Computed values

Mg2 Zn6 Zr1 [P6/mmm]
functional: DFT (PBEsol)
bulk modulus: 80 GPa

AlB2N3 [P3m1], +1% uniaxial strain along [11-20]
functional: DFT (PBEsol)
calculated smallest direct gap: 4.030 eV